DFT results

[DFT-r2SCAN] Si: silicon with 1 B and 3 N added, and 3 Si removed, structure 5ab357: energy difference ΔE with respect to the starting configuration = 0.16 eV